* cubic TaN(100) + 15.6 F/nm² (adsorbed on the bare surface), reaction HF(g) → F(surface) + 1/2 H2(g), 0.77 nm² cell: RPBE//r²SCAN+rVV10 (remark: not checked against measurements; a rebuilt layer, which a real surface needn't reach; r2SCAN+rVV10's magnetism here may be an artefact; the slab may be too thin; the starting surface has a lower form) mean reaction energy (from zero up to this coverage) -1.55 eV
* HfO4Zr (#2), Be(Hf) center, an ordered alloy: r²SCAN (remark: this charge state isn't settled) local moment on the Be atom (charge +1, in its PAW sphere) -0.01 μB
* amorphous indium zinc oxide with an atomic In:Zn ratio of 1:2, O atom (bonded to 4 In; 2.66 Å from the defect) at an O vacancy with one H 2.5 Å away (charge -1; as H on metal; the missing O was bonded to 1 In and 3 Zn; the metals nearest to the vacant site are In at 1.6 Å, Zn at 1.8 Å, Zn at 1.8 Å, Zn at 2.1 Å and In at 3.4 Å): LAK on r²SCAN geometries (remark: such values missed their lab check; a learned potential made the glass; it may ionize in a larger cell; metals trap two of the electrons, and in HSE06 such forms are almost never as stable as charge +1) quadrupole coupling C_Q of ¹⁷O -1.71 MHz
* conversion of CH3C(O)OOH and SiF3(SiH2CH3) to CH3COOH and SiF3(OSiH2CH3) in an aqueous medium, undissociated molecules at 1 mol/L in pure water, no explicit solvent: ωB97M-V/SMD//B3LYP-D4 (remark: checked against only a few measurements) Gibbs energy of reaction at 25 °C -548.9 kJ/mol, electronic energy of reaction -557.1 kJ/mol
* amorphous oxide with a metal composition of In:Ga:Zn = 1:4:1, In atom (neighbours O at 2.09, 2.15, 2.16 and 2.25 Å; H at 1.83 Å; nearest metal Ga at 3.21 Å; 1.83 Å from the defect) at interstitial H (charge -1; as H on metal; nearest metals In at 1.8 Å, In at 3.0 Å, Ga at 3.1 Å, Ga at 3.2 Å and Ga at 3.2 Å): r²SCAN ΔSCF (remark: not checked against measurements; a learned potential made the glass; usually not the lowest form at this charge; includes a lasting rearrangement of the glass; without the cell's charged background, about 0.2 eV higher per unit of positive charge) core-level In 3d binding-energy shift (relative to its element's mean in the defect-free film) -0.27 eV
* amorphous gallium zinc oxide with an atomic Ga:Zn ratio of 5:1, Ga atom (bonded to 5 O at 1.87 to 2.01 Å), defect-free, quenched sample 6: r²SCAN with semicore states (remark: such values missed their lab check; a learned potential made the glass; the sign means little, as η is near 1) quadrupole coupling C_Q of ⁷¹Ga 9.2 MHz
* α-In2Se3-type monolayer of In2SeTe2 (Te-In-Se-In-Te from the bottom), relaxed from a polar start, fourfold metal below and sixfold above: r²SCAN (remark: not checked against measurements) lattice constant 4.292 Å, thickness between its outer atomic planes 6.98 Å, height of the middle anion above the metals' mean 0.453 Å, out-of-plane 2D polarization (positive upward) -9.68 pC/m, electrostatic potential step (vacuum above minus below) -1.093 V
* transition state of the gas-phase ligand exchange Mo(CH2CHCH2)Cp(CO)2 + GeH4 → MoHCp(CO)2 + GeH3CH2CHCH2, singlet path, step 2 of 2: ωB97X-D3(BJ) Mo-C distance (bond that the reaction breaks) 2.49 Å, Mo-C Mayer bond order (bond that the reaction breaks) 0.40, Ge-H distance (bond that the reaction breaks) 2.47 Å, Ge-H Mayer bond order (bond that the reaction breaks) 0.06, Mo-H distance (bond that the reaction forms) 1.70 Å, Mo-H Mayer bond order (bond that the reaction forms) 0.80
* Ge–Ge bond scission by HF2⁻ in water for the germanium model cluster GeH2(GeH3)–GeH3, no further explicit waters, etchant at 1 mol/L, direct path with no adduct: ωB97M-V/SMD//B3LYP-D4 (remark: this method missed its lab check; with so few waters the separated reactants lie too high, so the etchant seems too reactive) electronic energy of the reactant complex relative to the separated reactants -6.0 kJ/mol, electronic energy of the first transition state relative to the separated reactants (Ge-F forms and Ge-Ge breaks) 94.9 kJ/mol, electronic energy of the intermediate relative to the separated reactants (with the bond broken and a new group on the center) 91.9 kJ/mol, electronic energy of the second transition state relative to the separated reactants (H transfer) 103.5 kJ/mol, electronic energy of the product complex relative to the separated reactants -5.0 kJ/mol
* amorphous oxide with a metal composition of In:Ga:Zn = 3:2:1, Ga atom (with a share of the trapped electrons; neighbours O at 1.90, 1.92 and 1.98 Å; nearest metal In at 2.69 Å; 2.34 Å from the defect) at interstitial H (charge -1; as a hydroxyl; nearest metals Ga at 2.3 Å, In at 2.5 Å, Ga at 2.5 Å, In at 2.6 Å and In at 2.9 Å): HSE06 ΔSCF on r²SCAN geometries (remark: not checked against measurements; a learned potential made the glass; metals trap two of the electrons, and in HSE06 such forms are almost never as stable as charge +1; includes a lasting rearrangement of the glass; without the cell's charged background, about 0.2 eV higher per unit of positive charge) core-level Ga 2p binding-energy shift (relative to its element's mean in the defect-free film) -0.44 eV
* amorphous indium gallium oxide with an atomic In:Ga ratio of 1:5, Ga atom (bonded to 5 O; 2.73 Å from the defect) at interstitial H (charge -1; as a hydroxyl; nearest metals Ga at 2.3 Å, Ga at 2.7 Å, Ga at 2.7 Å, Ga at 2.7 Å and In at 2.8 Å): r²SCAN (remark: not checked against measurements; a learned potential made the glass; metals trap two of the electrons, and in HSE06 such forms are almost never as stable as charge +1; includes a lasting rearrangement of the glass; without the cell's charged background, about 0.2 eV higher per unit of positive charge; with the core hole its sign may differ) initial-state Ga 1s binding-energy shift (relative to its element's mean in the defect-free film) 0.04 eV, initial-state Ga 1s binding-energy shift (relative to the same atom without the defect) 0.07 eV
* reaction Co(iPr-dad)2* → Co(CH3CH(CH3)NCHCNCH(CH3)CH3)(iPr-dad)* + H* on Co/Si-terminated CoSi(100) precovered with 5.1 Cl per nm², 1.56 nm² cell, iPr-dad: 1,4-diisopropyl-1,4-diazabutadiene: r²SCAN+rVV10//rev-vdW-DF2 (remark: the same calculation in rev-vdW-DF2 missed its lab check on clean surfaces' barriers; the barrier may be far too high, as the path may not begin at the reactant's lowest pose; the energy of spin polarization is rev-vdW-DF2's; any barrier to entering the layer is left out; the slab's lower magnetic state isn't used) energy of the transition state relative to the gas-phase reactant -0.98 eV
* interstitial H in amorphous In-Ga-Zn oxide (In:Ga:Zn = 1:1:2), 162-atom sample no. 3: HISS + transition-state theory with r²SCAN prefactors (remark: a learned potential made the glass; the activation energy is too high, to judge by measurements) activation energy of the defect's diffusivity (charge +1, 100 to 400 °C) 0.99 eV, log10 of the diffusivity's Arrhenius prefactor in cm²/s (charge +1, 100 to 400 °C) -2.0
* hydroxylated MgO(111), with 13.1 bridging OH per nm², C atom (in C5H7O2, which has no bond to the surface; bonded to O and 2 C; one of 2 alike) of reacted acetylacetone (enol) (split into C5H7O2 (with no bond to the surface) and H (on O)), coverage 1.09 per nm²: r²SCAN+rVV10 (remark: other products may be lower) bond length C-O 1.26 Å, shortest bond length C-C 1.41 Å, longest bond length C-C 1.51 Å, height above the adsorbate-free surface's top heavy atom 3.1 Å
* SiO2(101) (α-cristobalite, 4.9 single silanols/nm²), band of the O-H stretch of weakly hydrogen-bonded OH bonded to Si (the higher in wavenumber of 2 such; 3 modes per cell) at the reacting site before the step Al-O-H* + HfCl4 → Al-O-HfCl3* + HCl (earlier: AlMe3 monomer binds at O-H and loses Me as CH4, then H2O replaces the grafted group's Me with OH, releasing CH4 (twice)), 1.6 nm² cell: GGA-PBEsol (remark: such values missed their lab check in r2SCAN+rVV10) harmonic wavenumber (intensity-weighted mean) 3608 cm-1
* 4H-CSi, Mg(Si)–V(C) pair, 4H polytype, charge -2, Cs symmetry, local vibrational mode: the 3rd highest of 3, mostly of atoms other than the defect's Mg, in a phonon gap: r²SCAN share of the mode's kinetic energy (on a C 2.16 Å from the defect's Mg) 0.45, share of the mode's kinetic energy (on a nearby Si, the highest in share of 3 such) 0.07, share of the mode's kinetic energy (on a nearby Si, the 2nd highest in share of 3 such) 0.06, share of the mode's kinetic energy (on a nearby Si, the 3rd highest in share of 3 such) 0.06, share of the mode's kinetic energy (on a C 2.10 Å from the defect's Mg, the higher in share of 2 such) 0.03, share of the mode's kinetic energy (on the defect's Mg) 0.03